r²SCAN+rVV10 gives Si on Mo's site beside a vacancy of S in free-standing monolayer 2H-MoS2 (remark: not checked against measurements) a binding energy (positive if they attract) (between neutral defects) of 1.94 eV. r²SCAN+rVV10 gives F on S's site beside a vacancy of S across the layer in free-standing monolayer 2H-WS2 (remark: the same atoms are lower as another defect; not checked against measurements) a binding energy (positive if they attract) (between neutral defects) of 0.23 eV.